According to rev-vdW-DF2, gaseous Sn(PMe3)2Cl4 (from the crystal with space group P21/c, 2 formula units per primitive cell) has a lowest ω_harm of 10 cm^-1.